1. SnO$_{2}$(100)/Cu$_{3}$AsS$_{4}$(110) stack: r2SCAN+rVV10 work of separation 0.321 J/m², shortest distance across 2.20 Å, interface dipole 0.916 eV
2. Cu$_{2}$HgSiTe$_{4}$(001)/AcOBr(001) stack: r2SCAN+rVV10 work of separation 0.377 J/m², shortest distance across 2.78 Å, interface dipole 0.0598 eV